gas-phase ligand exchange via proton transfer RhCl3 + (CH3)2NNH2 → Rh(CH3N(CH3)NH)Cl2 + HCl | ωB97X-D3(BJ) (remark: a ground state's spin is unsure) | Rh-Cl distance (reacting bond in the first reactant): 2.16 Å | Rh-Cl Mayer bond order (reacting bond in the first reactant): 1.09 | Hirshfeld charge on the Rh in the first reactant: 0.47 e
bimolecular gas-phase exchange RhCl3 + In(CH3)3 → Rh(CH3)Cl2 + In(CH3)2Cl | ωB97X-D3(BJ) (remark: a ground state's spin is unsure) | Rh-Cl distance (reacting bond in the first reactant): 2.16 Å | Rh-Cl Mayer bond order (reacting bond in the first reactant): 1.09 | Hirshfeld charge on the Rh in the first reactant: 0.47 e